Computed values

Compound & System & Functional & Remark & Energy of adsorption of the unreacted species (exothermic taken as negative) [eV] & Reaction energy after byproduct desorption, relative to the separated reactants [eV] & Energy of reaction ΔE$_r$ at the most favourable site studied (reactants and products both separated) [eV] & Relative energy of the adsorbed product state before desorption (separated reactants = 0) [eV] & E$_{des}$ of the gas-phase product [eV] \\
\hline
Si(100)-(2×1) with one Si–NH$_2$ and one Si–H on every dimer (same-side NH$_2$ ordering along the row) & reaction NH2* + aniline → NHPh* + NH3 (surface group's replacement), 1.18 nm² supercell & RPBE//r2SCAN+rVV10 & not checked against measurements & 0.11 & 0.24 & 0.16 & 0.47 & -0.23 \\